First-principles data

Task: estimate the RPBE result for the (001) surface of Pd₉Te₄ (#14).
Answer: surface formation energy 0.50 J m-2